## Rb3TaSe2Po2 (Fmm2)
r2SCAN meta-GGA results
computed smallest direct gap: 1.748 eV

## CuGaC4N4 (P-43m)
HSE06 hybrid DFT results
computed smallest direct gap: 4.790 eV

## gallium tantalate (GaTaO4) (Cmmm), +3% uniaxial deformation along [100]
GW (G0W0@PBE) results
computed smallest direct gap: 3.309 eV

## CdIn2SnO6 (R-3)
HSE06 hybrid DFT results
computed smallest direct gap: 2.521 eV

## Pb2Ge2STe3 (R3m), +1.2% equibiaxial strain in (0001)
RS-DDH results
computed smallest direct gap: 1.015 eV

## Cd4Hg2STe5 (P3m1), -1% equibiaxial strain in (0001)
HSE06 hybrid DFT results
computed smallest direct gap: 0.358 eV
energy relative to the unstrained cell: 1.676 meV/atom
mean in-plane stress, positive in tension: -0.818 GPa

## K4IClBr2 (I-4), +0.75% equibiaxial strain in (001)
HSEsol results
computed smallest direct gap: 4.979 eV

## CuIn4AlTe8 (P-42m)
PBEsol+D3(BJ) results
computed smallest direct gap: 0.357 eV

## hexagonal magnesium boron nitride
MS1 results
computed smallest direct gap: 1.847 eV

## silicon diselenide (SiSe2) (I-42d)
vdW-DF-C09 results
computed smallest direct gap: 2.696 eV

## PdTl2F6 (Fm-3m), -0.75% uniaxial deformation along [110]
HSE03 results
computed smallest direct gap: 2.709 eV

## Al3NP2 (P3m1), at 10 GPa
B3PW91 results
computed smallest direct gap: 1.476 eV